* SrAg4Sn (F-43m): r²SCAN E_form -0.24 eV/atom
* vacancy-ordered double perovskite Cl6PtRb2 (Fm-3m), +1% (001) biaxial strain, out-of-plane dimension fixed: r²SCAN (remark: without LO-TO splitting) maximum zone-center phonon frequency (no LO-TO splitting) 336 cm^-1
* C5H4Br2OS2 (C2/c), at 3 GPa: evGW0@r²SCAN calculated direct gap Eg,dir 4.121 eV
* CdZn2Te3 (P3m1): r²SCAN E_form -0.55 eV/atom
* MoReS4 (P-6m2), at 1.5 GPa: rev-vdW-DF2 electronic DOS in a window of about ±0.2 eV centered on the Fermi energy 0.585 states/eV per atom, largest local magnetic moment (spin contribution) 0.000 Bohr magnetons
* ZrVN2 (P3m1): GGA-PBEsol electronic DOS in a window of about ±0.4 eV centered on the Fermi energy 0.637 states/eV per atom
* CoIn8Sc2 (P4/mmm): r²SCAN electronic DOS in a window of about ±0.4 eV centered on the Fermi energy 0.421 states/eV per atom
* Sc8Ru6CoRh (Cmmm), +4.5% uniaxial strain along [010], other dimensions held: r²SCAN electronic DOS in a window of about ±0.4 eV centered on the Fermi energy 0.739 states/eV per atom, E_strain 23.94 meV/atom, uniaxial stress (tension positive) 10.26 GPa
* Pd3Se4 (C2/m), -1.5% uniaxial strain along [100], other dimensions held: GAM electronic DOS in a window of about ±0.2 eV centered on the Fermi energy 0.477 states/eV per atom
* CdS (Cmcm): RPA@r²SCAN E_form -0.65 eV/atom [experiment: CdS (hexagonal, P63mc): formation enthalpy -161.9 kJ/mol, or -0.839 eV/atom]
* BaCaRh4In2 (P2/m): PET-OMat-S (machine-learned potential) E_form -0.30 eV/atom
* Sn2PtS3Se3 (P3m1), +1% uniaxial strain along [1-100], other dimensions held: HSE06+D3 calculated direct gap Eg,dir 1.950 eV, E_strain 0.953 meV/atom, uniaxial stress (tension positive) 1.378 GPa
* HfInRhRu (F-43m): r²SCAN-L (remark: doubtful) electronic DOS in a window of about ±0.4 eV centered on the Fermi energy 0.200 states/eV per atom
* Ga2IrO6 (Pnnm), [100] axis strained uniaxially by -2%: MACE-MPA-0 (machine-learned potential) atomic volume 11.0 Å3/atom
* CaInSn (P63/mmc), 1 GPa: r²SCAN-L electronic DOS in a window of about ±0.2 eV centered on the Fermi energy 0.332 states/eV per atom
* La5Zn3 (P63/mcm): HSE calculated energy gap 0.00 eV
* Ca2CdMgP4Sr2 (Cm), [100] axis strained uniaxially by +1%: r²SCAN maximum first-shell Sr–neighbour separation r_max 3.239 Å, mean lateral strain ε_lat -0.359 %
* GaMn3 (Pmm2): GGA-PBEsol (remark: doubtful; without LO-TO splitting) maximum zone-center phonon frequency (no LO-TO splitting) 318 cm^-1
* CsRbSeTe (P3m1): HSE lattice parameter a 5.764 Å, lattice parameter c 6.547 Å, crystal density 3.746 g/cc, average nearest-neighbor distance 3.129 Å
* Ag4BiIn (F-43m): GGA-PBEsol E_form 0.01 eV/atom
* Au7Mn2 (P-31m): GGA-PBEsol (remark: not the ground state; without LO-TO splitting) maximum zone-center phonon frequency (no LO-TO splitting) 205 cm^-1
* wurtzite BeO (P63mc), [1-100] axis strained uniaxially by -3.6%: HSE CBM effective mass 0.59 m₀
* Zr6RuSi2 (P-62m): WC (remark: doubtful: it includes the strain energy of another functional's geometry) E_form -0.61 eV/atom
* Br (Cmce), 1 GPa: rVV10 (remark: doubtful) CBM effective mass 1.33 m₀
* Ag3Au5Nb4 (I4mm): GGA-PBEsol calculated energy gap 0.00 eV
* Fe2LaPb (P63/mmc): HSE calculated energy gap 0.00 eV
* NbRh2Zr2 (Immm): WC electronic DOS in a window of about ±0.2 eV centered on the Fermi energy 0.939 states/eV per atom
* PtRh3Y4 (P4/mmm), biaxial ε∥ = +3%, (110) plane: optB88-vdW calculated energy gap 0.00 eV
* AsBaPd (P-6m2): r²SCAN (remark: doubtful: the average over energy may be far from the value at the Fermi level itself, and can even change the other way) electronic DOS in a window of about ±0.2 eV centered on the Fermi energy 0.575 states/eV per atom
* Co5NiSn6 (Cmmm): GGA-PBEsol calculated energy gap 0.00 eV
* CuO5PZr (C2/c): MACE-MPA-0 (machine-learned potential) lowest q = 0 optical phonon frequency ν_opt (minus sign if imaginary) -127.9 cm^-1
* MgHg2Zn2Te5 (Imm2): SevenNet-0+D3(BJ) (machine-learned potential) GH 10.27 GPa, isotropic Young's modulus in the Voigt–Reuss–Hill (VRH) scheme 28.55 GPa, Hill-averaged Poisson ratio 0.390, longitudinal sound velocity vl (polycrystalline) 3.019 km s⁻¹, transverse acoustic velocity vT in polycrystalline form 1.283 km s⁻¹, elastic-constant Debye temperature TD 136.3 K